Calculated properties

Within HSE06, Co4GeC13O13 (space group P-1) is found to have a calculated band-gap energy of 3.18 eV.

ZnNiP2S6 (space group P2_1) was studied in r2SCAN+rVV10, where its crystal density equals 3.28 g cm⁻³, its energy above the convex hull of competing phases equals 4 meV per atom and its atomization energy per atom equals 3.69 eV/atom.

Within vdW-DF-cx, Sc2ON2H2 (space group P-3m1) is found to have a formation energy per atom of -1.65 eV/atom.

Tl2WO6 (space group Pbcn) was studied in r2SCAN, where its energy to create one oxygen vacancy on a crystal facet equals -0.39 eV.

Within r2SCAN, Zr5Cd4PbB8 (space group P3m1) is found to have a formation energy per atom of -0.70 eV/atom.

Within PBE0, zinc tetrafluoroberyllate (space group I4_1/amd) is found to have a magnetic moment of 0.00 μB per atom.

W12Po2Se11S11 (space group P31m) was studied in r2SCAN+D4, where its magnetic moment equals 0.00 μB per atom.

Within r2SCAN, Si2C3H6 (space group R-3c) is found to have a shear elastic modulus of 38 GPa and a modulus of elasticity in tension of 94 GPa.

Within r2SCAN, ScGaTe2Se (space group Pnma) is found to have a formation energy per atom of -1.08 eV/atom.

Mg2MnNi2Cu (space group Cmcm) was studied in r2SCAN, where its formation energy per atom equals -0.16 eV/atom.

Pd6PtAu2Hg9 (space group Cmmm) was studied in r2SCAN, where its formation energy per atom equals -0.12 eV/atom.

The (100) surface of MgIr8Ga7 (space group Pm-3m) was studied in r2SCAN, where its γ_surf equals 1.88 J/m^2.